Calculated properties

With HSE06, we obtain for Y2CuAs2 in P63/mmc (remark: doubtful) a density of states within about 0.2 eV of the Fermi energy of 0.301 states/eV per atom.

With r²SCAN, we obtain for HfZrPd4In2 in P-6m2 an atomic volume of 18.5 Å^3/atom.

Calculations on a neutral Ag vacancy defect (VAg) (site 1 of 2) in Ba4Ag2O in P21/m (cell size N_atoms = 28) with BLYP yield a density of states within about 0.4 eV of the Fermi energy of 0.658 states/eV per atom.

With HSE06, we obtain for the NaTl2AlF6(110) surface in Fm-3m (thickness t = 11.7 Å) a computed direct gap Eg,dir of 5.167 eV.

With r²SCAN, we obtain for the Mg3Y2Cu(10-10) surface in P63/mmc (thickness t = 5.1 Å) (remark: doubtful) a density of states within about 0.2 eV of the Fermi energy of 0.972 states/eV per atom.

Calculations on Mg4NbRh5 in P4/mmm with LDA yield a density of states within about 0.2 eV of the Fermi energy of 0.516 states/eV per atom.

With r²SCAN, we obtain for a neutral Sn vacancy defect (VSn) (4-fold site) in Au4In3Sn2Sb in P3m1 (cell size N_atoms = 30) a density of states within about 0.4 eV of the Fermi energy of 0.368 states/eV per atom.

With r2SCAN+D3(BJ), we obtain for W2S2SeTe in Cm a hole effective mass (harmonic mean over directions) of 0.873 m₀.